First-principles data

## a 5-atom Bi cluster on bare CoSi2(111), ending in a Si-Co-Si trilayer, unreacted with the surface
RPBE results
remark: the same calculation in r2SCAN+rVV10 missed its lab check; a larger cell may hold a lower, longer shape
E_upright/heaped − E_flat: 0.28 eV

## gaseous SiH2(PH3), name: dihydrido(phosphine)silicon
CCSD(T)//ωB97X-D3(BJ) results
remark: not checked against measurements
adiabatic electron affinity (AEA) with the anion as a loose complex of fragments: 0.27 eV
VDE (fragmented anion, loosely held together): 1.15 eV